First-principles data

According to ωB97X-D3(BJ), the product complex of the gas-phase oxygen transfer Ir(CH2CHCH2)(CO)2 + N2O → IrO(CH2CHCH2)(CO)2 + N2 (singlet) (remark: spin-contaminated) has a length of the N–O bond that is cleaved in the reaction of 3.46 angstrom, a N-O MBO (bond broken on reaction) of 0.00, a r(Ir–O) for the bond made in the reaction of 2.01 angstrom and an Ir-O Mayer bond order (bond formed by the reaction) of 0.82.